optB88-vdW predicts that a two-dimensional (2D) nanosheet of monoclinic WMoS₂Se₂ [Cm, no. 8] (1-layer slab) (remark: doubtful) has an ionisation energy of 5.2 eV.

HSE06@PBE predicts that a two-dimensional (2D) nanosheet of trigonal H₂ZnO₂ [P3̄m1, no. 164] (1-layer slab) has a CBM depth below vacuum of 1.3 eV.